- zirconium nitride (ZrN) in Fm-3m, No. 225, bound Br–vacancy pair, with the vacancy on the N site,, Br coordinated by 6 Zr and 12 N: DFT-r2SCAN Br Bader charge -0.94 e, Bader atomic volume of bromine 19.0 Å^3
- bare, unpassivated NiSi(010) (space group No. 62, Pnma setting, b shortest), Br atom (in Br3Ti; bonded to Ti, and to Si of the surface) of reacted TiBr4 (split into Br3Ti (on Ni and Si) and Br (on Si)), coverage = 0.89/nm2: r2SCAN on r2SCAN+rVV10 geometries (remark: the thin slab distorts; the surface is metastable, as it has a lower form; other products may be lower) ground-state Bader charge of Br -0.61 e, Br Bader charge (core-hole state, incl. hole charge) -0.04 e, adsorbate Bader electron gain in the core-hole state (overstates charge transfer) 0.58